First-principles data

compound & system & method & remark & result \\
\hline
amorphous In-Ga oxide (In:Ga = 1:2) & O atom (bonded to 1 In and 2 Ga; 2.97 Å from the defect) at an O vacancy holding one H (charge -1; as H on metal; the missing O was bonded to 2 In and 1 Ga; nearest metals In at 1.6 Å, Ga at 1.8 Å, In at 2.5 Å, Ga at 3.1 Å and Ga at 3.3 Å) & r²SCAN & such values missed their lab check; a learned potential made the glass; metals trap two of the electrons, and in HSE06 such forms are almost never as stable as charge +1 & oxygen-17 quadrupolar coupling C_Q 5.32 MHz; electric field gradient asymmetry parameter 0.40 \\
amorphous Ga-Zn oxide (Ga:Zn = 1:1) & O atom (bonded to 1 Ga and 3 Zn at 1.88 to 2.11 Å) (the lower in coupling of 2 such), defect-free, quenched sample 4 & LAK on r²SCAN geometries & such values missed their lab check; a learned potential made the glass & oxygen-17 quadrupolar coupling C_Q -2.45 MHz \\
In-Ga-Zn oxide (amorphous, 4:2:3 metal atomic ratio) & O atom (bonded to 2 In and 1 Zn; 2.38 Å from the defect) at an O vacancy with one H 3.5 Å away (charge -1; as H on metal; the missing O was bonded to 3 In and 1 Zn; the metals nearest to the vacant site are In at 1.9 Å, In at 2.2 Å, In at 2.2 Å, In at 2.4 Å and Zn at 2.9 Å) & LAK on r²SCAN geometries & such values missed their lab check; a learned potential made the glass; it may ionize in a larger cell; metals trap two of the electrons, and in HSE06 such forms are almost never as stable as charge +1 & oxygen-17 quadrupolar coupling C_Q 4.72 MHz \\
amorphous gallium zinc oxide with an atomic Ga:Zn ratio of 5:1 & O atom (bonded to 2 Ga and 1 Zn at 1.81 to 1.96 Å), defect-free, melt-quenched sample 6 & r²SCAN with semicore states & such values missed their lab check; a learned potential made the glass & oxygen-17 quadrupolar coupling C_Q 5.24 MHz \\
In-Ga-Zn oxide (amorphous, 1:2:1 metal atomic ratio) & O atom (bonded to 1 In, 1 Ga and 2 Zn; 3.31 Å from the defect) at interstitial H (charge -1; as H on metal; nearest metals Zn at 1.7 Å, Ga at 1.9 Å, Zn at 2.4 Å, Ga at 2.5 Å and In at 3.4 Å) & HSE06 on r²SCAN geometries & such values missed their lab check; a learned potential made the glass; usually not the lowest form at this charge & oxygen-17 quadrupolar coupling C_Q -4.31 MHz \\
amorphous indium zinc oxide with an atomic In:Zn ratio of 1:1 & O atom (bonded to 3 In and 1 Zn at 2.02 to 2.39 Å), defect-free, melt-quenched sample 7 & r²SCAN with semicore states & such values missed their lab check; a learned potential made the glass & oxygen-17 quadrupolar coupling C_Q -2.36 MHz \\
amorphous form of Ga$_{2}$O$_{3}$ & O atom (bonded to 3 Ga at 1.86 to 2.00 Å), defect-free, melt-quenched sample 7 & r²SCAN with semicore states & such values missed their lab check; a learned potential made the glass & oxygen-17 quadrupolar coupling C_Q 6.31 MHz \\
InGaZnO$_{4}$ (amorphous, quench rate = 3 K/ps) & O atom (bonded to 1 In, 1 Ga and 2 Zn; 3.66 Å from the defect) at interstitial H (charge +1; as a hydroxyl; nearest metals In at 2.6 Å, In at 2.6 Å, In at 2.6 Å, Zn at 2.7 Å and Zn at 3.0 Å) & HSE06 on r²SCAN geometries & such values missed their lab check; a learned potential made the glass & oxygen-17 quadrupolar coupling C_Q 3.06 MHz \\